DFT results

Calculations on H segregated at the Σ9 (114)[1-10] symmetric tilt grain boundary in bcc Mo (area per solute atom of 0.84 nm²) with DFT (PBEsol) (remark: the same calculation in r2SCAN missed its lab check) yield a segregation energy from an interstitial site in bulk Mo (negative if bound) (most stable site) of -0.96 eV.